{"compound": "Ba3LaBC25F5", "space_group": "R3", "method": "r²SCAN", "ΔEf [eV/atom]": -0.93}
{"compound": "Ba18Y11IrMo6O54", "space_group": "P-1, no. 2", "method": "HSE06", "theoretical Eg^SOC [eV]": 0.61}
{"compound": "Mg2AlGe2P5", "space_group": "P2_1, no. 4", "method": "derived from HSE06, and from the study of doping limits (r²SCAN, against HSE06's band edges)", "energy span from the hole-doping limit to the electron-doping limit [eV]": 0.63}
{"compound": "LaYSi2B2O10", "space_group": "Pc, no. 7", "method": "HSE06", "volume [Å^3/atom]": 11.1}
{"compound": "W3C2", "space_group": "P31m, no. 157", "method": "r²SCAN", "ΔEf [eV/atom]": 0.04}
{"compound": "oP10-FeB4", "method": "r²SCAN", "ρ [g/cm³]": 4.63, "atomization energy per atom [eV/atom]": 5.98, "DOS at EF [per eV per atom]": 0.287}
{"compound": "PdGa5Al3O14", "space_group": "Cm", "system": "(010) surface", "method": "r²SCAN", "surface energy σ [J/m2]": 2.02}
{"compound": "SrRhGe3", "space_group": "P4/nmm, no. 129", "method": "r²SCAN", "ΔEf [eV/atom]": -0.44}
{"compound": "K3VO4", "space_group": "P2_13, no. 198", "method": "DD-RSH-CAM", "theoretical minimum direct energy gap less the fundamental gap with the dielectric-dependent range-separated hybrid DD-RSH-CAM [eV]": 0.02}
{"compound": "Bi3ScTa12O36", "space_group": "Pm, no. 6", "method": "r²SCANh", "theoretical band gap [eV]": 4.18}
{"compound": "(310)-oriented PrNiSb surface", "space_group": "F-43m, no. 216", "system": "spin polarization neglected", "method": "r²SCAN+rVV10", "surface energy σ [J/m2]": 1.39}
{"compound": "TiGe6NbMoF24", "space_group": "P1", "method": "r²SCAN+U+rVV10", "theoretical smallest direct band-gap energy Eg,dir [eV]": 2.97}
{"compound": "(331)-oriented K2LiGdH6 surface", "space_group": "Fm-3m, no. 225", "method": "r²SCAN", "remark": "perhaps lowered by a distortion", "surface energy σ [J/m2]": 0.35}
{"compound": "CsTi8Ta8C8P4Se8", "space_group": "P-6m2", "method": "r²SCAN", "magnetic moment per atom [μB/atom]": 0.00}
{"compound": "ZnP2O6", "space_group": "Cc", "method": "r²SCAN", "theoretical smallest direct band-gap energy Eg,dir [eV]": 5.65}
{"compound": "(001)-oriented SmRu2Si2 surface", "space_group": "Pnma, no. 62", "method": "r²SCAN", "surface energy σ [J/m2]": 1.63}
{"compound": "Ba3Ga2O6", "space_group": "I4/mmm, no. 139", "method": "r²SCAN", "volume [Å^3/atom]": 15.4}
{"compound": "Ti4Nb4Re4Hg3", "space_group": "I4/mmm", "method": "r²SCAN", "ρ [g/cm³]": 12.29, "energy relative to competing phases [meV per atom]": 21, "atomization energy per atom [eV/atom]": 5.34, "DOS at EF [per eV per atom]": 0.43}
{"compound": "LiAl5As4Te2", "space_group": "Pmc21", "method": "r²SCAN+rVV10", "ρ [g/cm³]": 3.90, "energy relative to competing phases [meV per atom]": 25, "atomization energy per atom [eV/atom]": 3.79}
{"compound": "(10-10)-oriented YCo4B surface", "space_group": "P6/mmm, no. 191", "method": "RPBE", "adsorption energy of intact N2 (RPBE) [eV]": -1.27}
{"compound": "(111)-oriented ZrHg2 surface", "space_group": "P4/mmm, no. 123", "method": "r²SCAN", "work function [eV]": 3.58}
{"compound": "La2ScZrN4", "space_group": "Pmma, no. 51", "method": "r²SCAN", "bulk modulus B [GPa]": 173}
{"compound": "Cs8Hf2Zr2Ti11GeO35Te", "space_group": "P1, no. 1", "method": "r²SCANh", "ΔEf [eV/atom]": -3.06}
{"compound": "Cu2ZnO2", "space_group": "P3_121, no. 152", "method": "the study of doping limits (r²SCAN, against HSE06's band edges)", "p-type Fermi level limit above Ev [eV]": -0.45, "n-type Fermi-level limit below EC [eV]": 0.69}